Computed values

1. TiAl (space group P4/mmm), L10 structure, in biaxial tension in (110), equal strains in the plane, free along its normal: DFT (r2SCAN) length of the most stretched Ti–Ti bond at 0% biaxial strain 2.811 Å, length of the most stretched Ti–Ti bond at 0.8% biaxial strain 2.833 Å, length of the most stretched Ti–Ti bond at 2% biaxial strain 2.867 Å, length of the most stretched Ti–Ti bond at 4% biaxial strain 2.923 Å